First-principles data

Task: estimate the GGA-PBEsol result for MoMnB8 (P2/m).
Answer: mean bond length between the Mo site and its 12 nearest neighbours 2.249 Å

Q: What does GGA-PBEsol give for CrMoB8 (C2/m, No. 12)?
A: The mean bond length between the Mo site and its 12 nearest neighbours is 2.249 Å.